Computed values

r2SCAN meta-GGA run on BiBrCaS2(110) slab (C2/m), 7.7 Å film finished: conduction band minimum below the vacuum level = 3.8 eV
DFT (PBEsol) run on Lu2Te3(001) slab (Fddd), 12.6 Å film finished: conduction band minimum below the vacuum level = 4.0 eV
LDA+SOC run on SiTe3Y (P-31m), two-dimensional (2D) nanosheet, 1 layer finished: conduction band minimum below the vacuum level = 4.9 eV
DFT (PBEsol) run on AlMn2O6, (10-10) slab, about 8 Å thick (on the ordered crystal's own axes), with Cr for the outermost Mn finished: conduction band minimum below the vacuum level = 6.5 eV
r2SCAN meta-GGA run on Br3CsSr(11-20) slab (R3c), 8.4 Å film finished: conduction band minimum below the vacuum level = 1.9 eV
HSE06 hybrid DFT run on Cd2MgS4Zn(11-20) slab (R3m), 8.0 Å film finished: conduction band minimum below the vacuum level = 3.6 eV
HSE06 hybrid DFT run on KRhSe2(10-10) slab (P-3m1), 9.9 Å film finished: conduction band minimum below the vacuum level = 3.4 eV
HSE06 hybrid DFT run on AlCl6Rh, two-dimensional (2D) nanosheet finished: conduction band minimum below the vacuum level = 4.4 eV
TASK run on KNa2P(100) slab (Pmmn), 4.9 Å film finished: conduction band minimum below the vacuum level = 0.9 eV
r2SCAN+D3(BJ) run on HfSeTe (Cm), two-dimensional (2D) nanosheet, 1 layer finished: conduction band minimum below the vacuum level = 4.8 eV
DFT (PBEsol) run on AsGa2P(010) slab (P2_1/m), 13.7 Å film finished: conduction band minimum below the vacuum level = 4.4 eV
DFT (PBEsol) run on AsBa4P(101) slab (P4/mmm), 8.8 Å film finished: conduction band minimum below the vacuum level = 1.8 eV
HLE17 run on Ag3AsSe4(100) slab (Pmn2_1), 15.9 Å film finished: conduction band minimum below the vacuum level = 5.6 eV
HSE06 hybrid DFT run on MgBe2P2 (P-3m1), (11-20) surface, 9.1 Å film finished: conduction band minimum below the vacuum level = 3.7 eV
MS-B86bl run on As2Cs3Na2Rb(11-20) slab (P3m1), 10.8 Å film finished: conduction band minimum below the vacuum level = 1.8 eV
HSEsol run on Mg3SeTe2(010) slab (Cc), 6.7 Å film finished: conduction band minimum below the vacuum level = 3.1 eV